Simulation summary

Q: What does r2SCAN+rVV10 give for the reaction N-H* + HfCl4 → N-HfCl3* + HCl on β-Si3N4(0001) with 6.0 Si-H and 6.0 NH per nm² (1.50 nm² cell)?
A: The Bader charge of the reacting N atom at the transition state is -2.10 e, the Bader charge of the reacting H atom at the transition state is 0.36 e, the Bader charge of the reacting Hf atom at the transition state is 2.43 e and the Bader charge of the reacting Cl atom at the transition state is -0.45 e.